Simulation summary

CuTi2O10P2 (P21/c, #14); r2SCAN+U; calculated band gap 2.45 eV
C10H15Br2Cl3O (P21, #4); HSE06; calculated band gap 5.26 eV
MgNb2S4 (Pnnm); HSE06; calculated band gap 0.93 eV
HgAg2SiTeSe3 (Cm, #8); HSE06; calculated band gap 0.80 eV
TlNa2AsBr6 (R3, #146); HSE06; calculated band gap 2.91 eV
SnGa2Cl8 (C2/m, #12); HSE06; calculated band gap 4.39 eV
ordered LaIn1.5Ga0.5 (Fmmm, #69); r²SCAN; calculated band gap 0.00 eV
PtRbSi (Cmce, #64); r²SCAN; calculated band gap 0.00 eV
Pd2NiF9 (P321, #150); HSE06; calculated band gap 0.72 eV
CrMn2Tl3S6 (C2/m, #12); r²SCAN; calculated band gap 0.00 eV
Al2Fe3Mn (Cmmm, #65); r²SCAN; calculated band gap 0.00 eV
ordered CuIn0.5Al0.5Se1.5S0.5 (P1, #1); HSE06; calculated band gap 1.59 eV
In6RhSb2 (P-62m, #189); r2SCAN+rVV10; calculated band gap 0.00 eV
Pu3CaCs2O12 (P-1, #2); HSE06; calculated band gap 2.47 eV
MgCaCl4 (P2/m, #10); r2SCAN+rVV10; calculated band gap 5.58 eV
VIrTe4 (Cm, #8); HSE06; calculated band gap 0.00 eV
Ce4N2SCl (P2/m, #10); HSE06; calculated band gap 0.00 eV
TcLiCsBr6 (P312, #149); HSE06; calculated band gap 2.89 eV
C2H5Cl3O (Pca21, #29); r2SCAN+rVV10; calculated band gap 4.78 eV
MnCuBi2S5 (Cmc21, #36); HSE06; calculated band gap 0.06 eV
C11H11F3N2O3S (P-1, #2); HSE06; calculated band gap 4.78 eV
BaNp4O12 (C2/m); HSE06; calculated band gap 2.01 eV
Sn3Pd2IrSc3 (P-62m, #189); HSE06; calculated band gap 0.00 eV
Pt3Cu2O8 (P-1, #2); r²SCAN; calculated band gap 0.55 eV